Calculated properties

RPBE//rev-vdW-DF2 run on Ru(acac)2(CO)2 adsorbed on Ru(0001) precovered with 3.8 NH per nm², 1.59 nm² cell, acac: acetylacetonate (remark: the same calculation in rev-vdW-DF2 missed its lab check on clean surfaces) finished: E_ads (negative if bound) = 1.19 eV, adsorption energy difference from the bare surface (positive if weaker) = 0.67 eV
r²SCAN+rVV10 run on Ge-doped, O-deficient polar orthorhombic Pca2_1 ZrO2 with Ge on 6.25% of cation sites and uncompensated vacancies on 3.12% of O sites, zero stress, one Zr30Ge2O62 special quasirandom structure (SQS) (remark: not checked against measurements) finished: lattice parameter a = 5.287 angstrom, b-axis lattice parameter = 5.049 angstrom, unit-cell dimension along the c axis = 5.109 angstrom
r2SCAN run on α-quartz silica (space group P3221, trigonal), Al_Si-H_i, charge 0, C1 symmetry, atom: the defect's H, with 1 O as neighbours finished: on-site force constant along the stiffest axis (all other atoms fixed) = 43.2 eV/Å², middle eigenvalue of the on-site force-constant matrix with all other atoms held fixed = 4.75 eV/Å², on-site force constant along the softest direction (all other atoms fixed) = 0.94 eV/Å², E_ZP(H) − E_ZP(D) in the harmonic approximation = 89 meV
rev-vdW-DF2 run on 1,3-cyclohexadiene adsorbed on Co(0001), chd: 1,3-cyclohexadiene (remark: this method missed its lab check on binding energies) finished: Gibbs adsorption energy within the harmonic approximation at 200 °C and 10 Pa = -0.47 eV, Gibbs adsorption energy within the harmonic approximation at 300 °C and 10 Pa = -0.19 eV, Gibbs adsorption energy within the harmonic approximation at 400 °C and 10 Pa = 0.09 eV
DD-PBE0 run on N_O in a-InGaZnO4 (cooling rate 3 K/ps), oxygen site, original nearest neighbors: Zn 1.98 Å, In 2.15 Å, In 2.17 Å, In 2.19 Å (remark: a learned potential made the glass; not checked against measurements, and a related check on crystals missed; one site in one model) finished: (+/−) thermodynamic transition level below the conduction band edge = 1.39 eV, (+/−) thermodynamic transition level above the valence band edge = 2.19 eV
PBE0-D3(BJ)/SMD//B3LYP-D4 run on Si nitride Si-N scission by H3PO4 (Si(NHSiH3)F2-NHSiH3 cluster, aqueous phase), 3 added explicit waters, c(etchant) = 1 mol/L, associative path instead of the lowest path located (remark: this method missed its lab check; ωB97M-V's Si-N barriers are far below those from measured etch rates) finished: ΔG‡ at 25 °C (maximum rise in G from the reactants or any prior minimum) = 35.8 kJ/mol
PBEsol run on Ce-substituted Pca2₁ Hf0.5Zr0.5O2, 6.25% of cation sites, (001) film with ε_xx = ε_yy = +1% in the film plane, one quasirandom Hf15Zr15Ce2O64 supercell, monodomain, index 1 for the long axis, index 3 for the polarization direction relative to fluorite (remark: not checked against measurements) finished: piezoelectric charge constant d33,f of a clamped film, perpendicular to the film plane = -5.20 pm/V
HSE06 ΔSCF on r²SCAN geometries run on h-boron nitride, Al_B center, at the measured lattice, charge 0, atom: N with 2 B at 1.41 Å and 1 Al at 1.75 Å, 1.7 Å from the defect (remark: such values missed their lab check) finished: N 1s core-level shift relative to the perfect crystal = -1.30 eV
HSE06 on r²SCAN+rVV10 geometries run on free-standing HfO2 slab (parent phase: cubic Fm-3m, orientation: (100), cation layers: 2), uncovered surfaces, symmetry kept fixed (remark: not checked against measurements; keeps its phase only while its symmetry is held; the k-mesh can miss a band edge) finished: ionization energy averaged over both surfaces = 8.09 eV, E_ea averaged over the two sides = 5.92 eV, theoretical energy gap (counting any surface states) = 2.17 eV
r²SCAN+rVV10//rev-vdW-DF2 run on SiF3(ads) → SiF2(ads) + F(ads) on Si-terminated RhSi(011) (MnP type, axes b < a < c) (remark: the same calculation in rev-vdW-DF2 missed its lab check) finished: transition-state energy relative to the adsorbed reactant = 0.16 eV
ωB97M-V//ωB97X-D3(BJ) run on gas-phase bond cleavage in ZnCl(NH2)⁻ yielding Zn(NH2) + Cl⁻ (remark: not checked against measurements) finished: dissociation energy at 0 K = 1.44 eV
r²SCAN+rVV10//rev-vdW-DF2 run on the reaction Al(CH3)Cl* → AlCl* + CH3* on Al/Sc-terminated Al3Sc(111) (remark: the same calculation in rev-vdW-DF2 missed its lab check) finished: transition-state energy relative to the adsorbed reactant = 1.14 eV
DLPNO-CCSD(T)/CBS//B3LYP-D4 plus ωB97M-V/SMD solvation run on the aqueous cleavage of the Si-N bond of SiF3-NHSiH3 (a cluster model of silicon nitride) by two HF, 3 further explicit waters, etchant at 1 mol/L, its parts already together, associative path (remark: this method missed its lab check; rough, as its top isn't a saddle; ωB97M-V's Si-N barriers are far below those from measured etch rates) finished: ΔG‡ at 25 °C (maximum rise in G from the reactants or any prior minimum) = 40.9 kJ/mol, common logarithm of the transition-state theory (TST) rate per bond per second with 1 molar pre-associated etchant at 25 °C = 5.6
ωB97M-V/C-PCM//B3LYP-D4 run on Ge-Ge bond oxidation by aqueous H2O2 in wet etching of germanium (modeled as a Ge(GeH3)2F-GeH3 cluster), 3 extra explicit H2O, [etchant] = 1 M, multistep oxidation pathway (remark: this method missed its lab check; ωB97M-V's barriers for Ge and SiGe are far above those from measured etch rates) finished: ΔG‡ at 25 °C (maximum rise in G from the reactants or any prior minimum) = 137.1 kJ/mol, base-10 logarithm of the per-bond Eyring rate in s⁻¹ at 25 °C and an etchant concentration of 1 mol L⁻¹ = -11.2
r2SCAN run on a-InGaO (In:Ga = 3:1), In atom (bonded to 6 O; to 5 O without the defect; 3.34 Å from the defect) at interstitial H (charge -1; as H on metal; nearest metals Ga at 1.5 Å, In at 2.3 Å, In at 2.5 Å, In at 3.3 Å and Ga at 3.4 Å) (remark: not checked against measurements; a learned potential made the glass; usually not the lowest form at this charge; includes a lasting rearrangement of the glass; without the cell's charged background, about 0.2 eV higher per unit of positive charge; with the core hole its sign may differ) finished: initial-state In 1s core-level binding energy shift relative to the In average in the defect-free film = 0.10 eV, initial-state In 1s core-level binding energy shift relative to the same atom in the defect-free structure = 0.05 eV
LDA on r²SCAN+rVV10 geometries run on metal–ferroelectric–metal stack (P4mm PbTiO3 (001) film, IrAl (001) electrodes with Ir termination, short-circuited), 16 cation planes thick, ending in TiO2 below and PbO above, CsCl-type IrAl strained to fit the film, abrupt single-domain model (remark: not checked against measurements; the electrode is strained by up to 8.3%; carriers spilled into the film in r2SCAN+rVV10, so barriers and fields reflect a pinned band edge, not the interface; such voltages were far off in lab checks, mostly with the wrong sign) finished: built-in voltage (Φ_Bn,top − Φ_Bn,bottom)/q at D = 0 = 0.39 V
a collision-limit estimate on ωB97M-V//PBE0-D3(BJ) run on the gas-phase reaction TaCl3(NH2)2 → TaCl3(NH2) + NH2 (remark: not checked against measurements) finished: upper-bound log10 k(p→∞) at 200 °C, with k in s⁻¹ = -19.5, upper-bound log10 k(p→∞) at 300 °C, with k in s⁻¹ = -12.8, upper-bound log10 k(p→∞) at 400 °C, with k in s⁻¹ = -8.1
rev-vdW-DF2 run on Ni(CH3CH(CH3)NCHCHNC(CH3)CH3)(iPr-dad) adsorbed on Al/Ni-terminated NiAl(110), iPr-dad: 1,4-diisopropyl-1,4-diazabutadiene (remark: this method missed its lab check) finished: formation energy (reference phases: Ni(s), CH4(g), NH3(g), H2(g)) = 13.81 eV
DLPNO-CCSD(T)/CBS//B3LYP-D4 plus ωB97M-V/SMD solvation run on the aqueous reaction H3PO4 + Si(OH)(OSiH3)(NHSiH3)2 → SiH3(NH2) + Si(OH)(OSiH3)(NHSiH3)(OP(O)(OH)2), undissociated molecules at 1 mol/L in pure water, no explicit solvent (remark: checked against only a few measurements) finished: G(products) − G(reactants) at 25 °C = -32.0 kJ/mol
ωB97M-V//ωB97X-D3(BJ) run on electron-impact ion-pair formation from gas-phase RuF3(OH) yielding RuF3⁺ and OH⁻ (remark: not checked against measurements; a ground state's spin is unsure) finished: thermochemical threshold at 0 K = 11.53 eV
PBEsol run on cubic Cu (copper) (space group Fm-3m, cubic), foreign Mo atom on the (111) crystal face, substitutional Mo in the Cu edge row of a close-packed step (type B, triangular microfacet), Mo–Mo spacing 7.6 Å along the step, unreconstructed vicinal (332) with 11.7 Å terraces finished: local magnetic moment on Mo = 2.1 μ_B
r2SCAN run on In-Ga-Zn oxide (amorphous, 4:2:3 metal atomic ratio), Ga atom (neighbours O at 1.80, 1.84 and 1.93 Å; H at 1.58 Å; nearest metal Zn at 2.95 Å; 1.58 Å from the defect) at an O vacancy holding one H (charge +1; as H on metal; the missing O was bonded to 1 In, 1 Ga and 2 Zn; nearest metals Ga at 1.7 Å, Zn at 2.1 Å, In at 2.5 Å, Zn at 2.8 Å and Zn at 3.5 Å) (remark: not checked against measurements; a learned potential made the glass; without the cell's charged background, about 0.2 eV higher per unit of positive charge; with the core hole its sign may differ) finished: initial-state Ga 1s core-level binding energy shift relative to the Ga average in the defect-free film = 0.55 eV, initial-state Ga 1s core-level binding energy shift relative to the same atom in the defect-free structure = 0.59 eV
rev-vdW-DF2 run on breakdown of CCHCC already adsorbed on rhodium (211) into CCHC* and adsorbed C (remark: not checked against measurements) finished: reaction energy with each species adsorbed separately = -0.58 eV
LAK + Landauer transport run on C11b MoSi2(110) / 2 atomic planes of rock-salt TiN(001) / C11b MoSi2(110) junction, stacking sequence from the bottom, 6:12:6 surface-cell match, coherency strain at most 2.5%, relative azimuthal rotation of close-packed rows between neighbours 3° then 3° (remark: the same calculation in r2SCAN missed its lab check on sharp joins of pure metals; an idealized interface; sensitive to the cell, as the crystal has few channels) finished: resistance–area product (RA) = 9.18 fΩ m², mean reflection coefficient for electrons = 48.8 %, ballistic Landauer conductance per unit area = 0.05316 ×10¹⁵ S/m²
r2SCAN run on beta-silicon nitride, Au_Si center, overall spin moment 1 μB when the defect charge is 0, 0 μB when it is -1 (remark: the spin is unsure; from an extrapolated curve; such barriers missed their lab check, and real ones can be far lower) finished: classical barrier to hole trapping by the defect in charge state -1, from configuration-coordinate curves = 0.07 eV
rev-vdW-DF2 run on Mo(110) with adsorbed Mo(C2H5)F4 (remark: some starts fell apart, so it may be short-lived) finished: Mo-H bond length of the adsorbed species = 2.10 angstrom, intra-adsorbate C–C bond length = 1.53 angstrom, maximum Mo-F bond length within the adsorbate = 2.09 angstrom
ωB97M-V//ωB97X-D3(BJ) run on fragmentation of gaseous HfF(OH)2 into HfF(OH) and OH⁻ upon electron capture (remark: not checked against measurements) finished: thermochemical threshold at 0 K = 3.65 eV
r²SCAN+rVV10 run on CoSi2(111) without adsorbates, its outer trilayer consisting of one Co plane between two Si planes, surface Si atom (bonded to 3 Co and 2 Si, and to Cl of the adsorbate; level with the adsorbate-free surface's top heavy atom) beside reacted Cl2 (split into 2 × Cl (on Co and Si)), areal coverage of 0.91 per square nanometer (remark: other products may be lower) finished: min. Si-Co bond distance = 2.21 angstrom, largest bonded Si–Co distance = 2.34 angstrom, shortest Si-Si bond distance = 2.56 angstrom, upper end of the Si–Si bond-length range = 2.60 angstrom, silicon–chlorine bond distance to the adsorbate = 2.17 angstrom
PBE0-D3(BJ)//ωB97X-D3(BJ) run on gas-phase electron-impact dissociative ionization PO2Br + e⁻ → Br⁺ + PO2 + 2e⁻ (remark: not checked against measurements) finished: thermochemical threshold at 0 K = 14.61 eV
r²SCAN with semicore states run on amorphous In-Ga-Zn oxide (In:Ga:Zn = 2:1:1), O atom (bonded to 2 In and 1 Ga at 1.84 to 2.12 Å), defect-free, quenched sample 7 (remark: such values missed their lab check; a learned potential made the glass) finished: ¹⁷O quadrupole coupling constant (C_Q) = 5.30 MHz
r2SCAN run on amorphous In-Ga-Zn oxide (In:Ga:Zn = 3:2:1), 12 Zn atoms, defect-free, quenched sample 1 (remark: not checked against measurements; a learned potential made the glass) finished: one-sigma scatter of initial-state 1s BE shifts among Zn atoms = 0.34 eV, most negative deviation of the initial-state zinc 1s binding energy from its mean = -0.61 eV, highest Zn 1s binding energy shift from the atoms' average in the initial-state approximation = 0.40 eV
r2SCAN run on corundum (alumina), Cu_Al center, charge -2, atom: O with 3 Al at 1.78 to 1.86 Å, 2.5 Å from the defect finished: net Bader charge on O in the ground state = -1.66 e, O Bader charge variation ΔQ with respect to the perfect lattice = 0.02 e